DFT results

When a $\mathrm{Hf_{Sb}}$ center in Bi$_{2}$Sb$_{2}$STe$_{5}$ (space group P-1) (site fraction 1/6) is calculated with r2SCAN+D3(BJ) (remark: doubtful), the substitutional energy is -2.50 eV.
We ran r2SCAN meta-GGA on La2Zn4Ge2CN (space group C2/m) and found that its V/N is 17.2 Å^3/atom.
We ran HSE06 hybrid DFT on La$_{6}$Pd$_{9}$Au$_{3}$Si$_{2}$Sb$_{10}$ (space group C222) (close dopant pair) (remark: doubtful: it includes the strain energy of another functional's geometry) and found that its defect pairing energy (negative when pairing is favourable) is -0.351 eV.
When TaNb$_{3}$Co$_{8}$Al$_{4}$ (space group Pm-3m) is calculated with MACE-MPA-0 (machine-learned potential), the transverse wave speed c$_{T}$ in a polycrystalline solid is 2.822 km s⁻¹ and the elastic Debye temperature θ$_{D}$ is 402.7 K.
When In$_{2}$TeMoO$_{8}$(010) surface (space group Cmmm) (thickness t = 10.4 Å) is calculated with HISS, the CBM depth below vacuum is 5.38 eV.
When a $\mathrm{V_{In}}^{×}$ center in Sr$_{2}$In$_{2}$Bi$_{2}$As (space group C2/m) (28-site supercell, all Δμ = 0 relative to the elemental phases) is calculated with PET-MAD-S 1.6 (machine-learned potential), the ΔE$_{f}$ is 0.70 eV.
We ran HSE06 hybrid DFT on Mg$_{6}$PtAg$_{2}$(10-10) surface (space group P-3m1) (thickness t = 8.1 Å) (remark: doubtful: the cells may differ in a second way, such as a distortion that only some of them made, so their differences needn't come from the stated change) and found that its near-Fermi-level density of states (DOS, window half-width ≈ 0.2 eV) is 0.362 states/eV per atom.
We ran r2SCAN meta-GGA on a $\mathrm{In_{Hg}}$ center (site 2 of 3) in CdHg$_{3}$Te$_{4}$ (space group R3m) (site fraction 1/12) (remark: doubtful) and found that its substitutional energy is -0.16 eV.
When Se substituting for O (3-fold site) in NaRuBi2O6 (space group R3) (1 in 18) is calculated with r2SCAN meta-GGA, the lattice parameter a is 5.710 Å, the c-axis length is 15.41 Å, the mean dopant–nearest-neighbour distance is 2.461 Å and the volumetric strain based on volume per atom is 6.962 %.
We ran PET-OMat-S (machine-learned potential) on NbGeAs (space group P4/nmm) and found that its V/N is 17.3 Å^3/atom.
When Pb$_{4}$Sn$_{4}$S$_{2}$Te$_{3}$Se$_{3}$ (space group P2/m) is calculated with PET-MAD-S 1.6 (machine-learned potential) (remark: doubtful: the cell and its end members may not have kept one structure), the E$_{mix}$ (ref. Pb$_{2}$Sn$_{2}$SSe$_{3}$ and Pb$_{2}$Sn$_{2}$STe$_{3}$, both R-3m) is 21.14 meV/atom.
We ran HSE06+D3(BJ) on monoclinic InBi3SSeTe4 (space group Cm) and found that its calculated bandgap is 0.97 eV.
We ran rev-vdW-DF2 on Ga$_{2}$TeSe (space group P2/m) and found that its B$_{0}$ is 27 GPa.
We ran TM on a thin film exposing the (101) face of MoSi$_{2}$ (roughly 12 Å in thickness, outermost Si sites occupied by As) and found that its work function φ is 4.70 eV.
We ran PET-OMat-S (machine-learned potential) on a $\mathrm{H_{i}}^{×}$ center in Cd$_{2}$Hg$_{2}$Se$_{3}$Te (space group P3m1) (32-site supercell, all Δμ = 0 relative to the elemental phases) (remark: doubtful: the cell, or its vacuum, may be too small for this result) and found that its ΔE$_{f}$ is 0.53 eV.
We ran vdW-DF2 on TiNb$_{2}$Si$_{2}$(100) surface (space group P4/mbm) (thickness t = 10.0 Å) (remark: doubtful: it includes the strain energy of another functional's geometry) and found that its surface energy per unit area is 2.28 J/m².